Calculated properties

Within DFT (r2SCAN), La$_3$Au$_4$Si$_4$ (space group Immm, orthorhombic) is found to have an electric field gradient V$_{zz}$ at Au of -12.6 ×10²¹ V/m², an EFG asymmetry (Au) of 0.71, a size of the Au NMR quadrupolar coupling C$_Q$ of 166 MHz and a position of the highest-frequency peak in the gold NQR spectrum of 90.0 MHz.
Within r2SCAN+rVV10, Pt(SO$_4$)$_2$ (space group C2/m, monoclinic) (T = 600 K) is found to have a median phonon group velocity (heat-carrying modes, minimum-κ direction) of 1.0 km/s and a median lifetime of the phonons responsible for heat conduction along the hardest heat-flow direction of 2.8 ps.
MnRuAl$_{12}$ (space group Amm2, orthorhombic) was studied in DFT (r2SCAN), where its rigidity modulus equals 67.4 GPa, its Young's modulus equals 167 GPa, its negative ratio of transverse to axial strain equals 0.24, its Ranganathan–Ostoja-Starzewski anisotropy index equals 0.43, its K/μ equals 1.59 and its v$_l$ equals 7.28 km/s.
Within DFT (r2SCAN), KGdMnTe3 (space group Cmcm) is found to have an AFM ordering temperature (T$_N$) of 78 K, a mean-field ordering temperature of 174 K and a bandwidth of the spin-wave dispersion of 22 meV.
Hf$_3$RhIr$_2$Al$_3$ (space group P$\bar{6}$2m, hexagonal) was studied in DFT (r2SCAN), where its electric field gradient V$_{zz}$ at Ir equals 42.5 ×10²¹ V/m², its EFG asymmetry (Ir) equals 0.00, its size of the Ir NMR quadrupolar coupling C$_Q$ equals 839 MHz and its position of the highest-frequency peak in the iridium NQR spectrum equals 420 MHz.
Within hybrid DFT (HSE06), Tl2CoBr2F2 (space group C2/m) is found to have a calculated direct band gap of 4.02 eV and a calculated E$_g$^SOC of 3.87 eV.
V$_6$CrNi (space group Cmmm, orthorhombic) was studied in r2SCAN+SOC, where its anisotropy constant K equals 0.10 MJ/m³, its MAE equals 0.064 meV per magnetic atom and its spin part of the magnetisation equals 0.05 T.
Within DFT (r2SCAN), the 193Ir Mössbauer spectrum of Mn$_2$Co$_2$RhIrAl$_2$ (space group P$\bar{4}$m2, tetragonal) is found to have an Ir quadrupole splitting of 0.11 mm/s, an electric field gradient V$_{zz}$ at Ir of 0.72 ×10²¹ V/m² and an EFG asymmetry (Ir) of 0.00.
beta-FeSe (space group P4/nmm) was studied in HSE06+D3 (remark: D3 may have made this false; it relaxed far from the starting structure; in its own antiferromagnetic order), where its magnetic moment equals 0.0 μ_B/atom.
Ba$_3$RhPt$_6$B$_2$ (space group R$\bar{3}$m, rhombohedral) was studied in DFT (r2SCAN), where its size of the B NMR quadrupolar coupling C$_Q$ equals 0.131 MHz and its position of the highest-frequency peak in the boron NQR spectrum equals 0.065 MHz.
F-43m NbRuSb(110) on Pn-3m Cu2O(110) was studied in r2SCAN+rVV10, where its work per unit area to separate the interface into two free surfaces equals 2.19 J m-2 and its interface dipole Δ equals 0.49 eV.
N-type carriers in In$_4$Se$_3$ (space group Pnnm, orthorhombic) was studied in HSE06+SOC, where its peak thermoelectric power factor per relaxation time at 900 K for a thermopower magnitude of 100 μV/K or more equals 32 ×10¹⁰ W/(m K² s).
Within DFT (r2SCAN), V$_2$CoPt$_8$ (space group C2/m, monoclinic) is found to have an EFG asymmetry (V) of 0.58, an electric field gradient V$_{zz}$ at Co of -4.04 ×10²¹ V/m² and an EFG asymmetry (Co) of 0.99.
Within DFT (r2SCAN), MgPtTeO$_6$ (space group P$\bar{3}$1c, trigonal) is found to have a polaronic electron mass of 2.1 m0.
CsCuPuS$_3$ (space group Cmcm, orthorhombic) was studied in r2SCAN+rVV10 shifted to the HSE06 gap, where its α$_{dir}$(589 nm) equals 15 per μm and its limiting efficiency of a 0.5-micrometre-thick solar cell based on the direct absorption spectrum equals 19.2 %.
TiOBr (space group Pmmn, orthorhombic) was studied in r2SCAN0, where its formation energy per atom equals -2.6 eV per atom.